[r2SCAN+rVV10] HgEuGeSe₄ (Ama2, orthorhombic): net magnetic moment = 0.00 μB per atom
[r2SCAN] Pt₃Rh₃V₂ (P-6m2, hexagonal): net magnetic moment = 0.02 μB per atom